First-principles data

Q: What does r²SCAN give for W₅Rh (space group P4/mmm)?
A: The average DOS within approximately ±0.2 eV of the Fermi level is 0.978 states/eV per atom, the Young's modulus (Voigt–Reuss–Hill average) is 275.6 GPa, the elastic stiffness coefficient c33 is 388.4 GPa and the elastic stiffness coefficient c44 is 124.4 GPa.

Task: estimate the r²SCAN result for TiFe₂Cd (space group P4/mmm) (remark: doubtful).
Answer: unit cell dimension a 3.164 Å, c 6.046 Å, crystal density 7.460 g/cm3 and mean nearest-neighbour distance 2.650 Å